## CsSnSb in P6₃mc, No. 186
DFT-PBEsol results
electron effective mass m*: 0.56 m₀

## SnPtSe₄ in C2/m, No. 12
DFT-HSE06 results
calculated minimum vertical band gap: 1.623 eV